DFT results

- CaMg₃O₄ (Pm-3m): r2SCAN (remark: without LO-TO splitting) maximum zone-center phonon frequency (no LO-TO splitting) 594 1/cm